Simulation summary

## tetragonal Co3Fe5(100) surface (I4/mmm, no. 139), 9.9 Å thick film
DFT (r2SCAN) results
remark: doubtful
degree of spin polarisation around EF: -34.28 %

## tetragonal AgErTe2(100) surface (P-421m, no. 113), 3.5 Å thick film
DFT-PBEsol results
degree of spin polarisation around EF: -67.59 %
largest local spin magnetic moment μ_spin: 2.464 Bohr magnetons

## monoclinic Hf3Co2Ge4 (C2/m, no. 12), silicon substituting for germanium (3-fold site), 1/16 substitution
r²SCAN+rVV10 results
degree of spin polarisation around EF: -7.74 %
largest local spin magnetic moment μ_spin: 0.905 Bohr magnetons

## Mg4MnPd5 (P4/mmm), (110) surface, 8.5 Å film
r²SCAN+rVV10 results
remark: not the ground state
degree of spin polarisation around EF: -9.90 %
largest local spin magnetic moment μ_spin: 4.414 Bohr magnetons

## Ga3Co2RhZr3, (10-10)-cut slab, thickness t ≈ 12 Å (ordered-cell indices), Mn substitution at the outermost Co sites
DFT (r2SCAN) results
degree of spin polarisation around EF: 8.83 %

## Zn5Co6Hf, (010)-cut slab, around 12 Å thick, {110} surface in the parent cubic setting, substitutional In on the outermost Zn sites
hybrid DFT (HSE06) results
remark: doubtful
degree of spin polarisation around EF: -0.52 %
largest local spin magnetic moment μ_spin: 1.706 Bohr magnetons

## Fe4PtNi (Pmmm), (110) surface, 4.2 Å film
HSE12s results
remark: doubtful
degree of spin polarisation around EF: -17.67 %

## ScV4Al8 (I4/mmm), neutral Sc-on-V antisite, 26-atom cell
r²SCAN+rVV10 results
remark: doubtful
degree of spin polarisation around EF: -6.67 %
total magnetization of the cell: 2.679 Bohr magnetons
largest local spin magnetic moment μ_spin: 1.725 Bohr magnetons

## tetragonal AuNiPd2 (P4/mmm, no. 123), mercury substituting for gold, 1/8 substitution
r²SCAN-L results
remark: doubtful: the average over energy may be far from the value at the Fermi level itself, and can even change the other way
degree of spin polarisation around EF: -55.92 %

## hexagonal PbAgSm (P63mc, no. 186)
hybrid DFT (HSE06) results
degree of spin polarisation around EF: 78.51 %
largest local spin magnetic moment μ_spin: 5.308 Bohr magnetons

## monoclinic VTaSnS6 (Cm, no. 8)
r²SCAN+D3(BJ) results
degree of spin polarisation around EF: 89.90 %
largest local spin magnetic moment μ_spin: 1.671 Bohr magnetons

## Rb3NiO2 (P42/mnm), (100) surface, 12.5 Å film
DFT (r2SCAN) results
remark: doubtful
degree of spin polarisation around EF: -62.44 %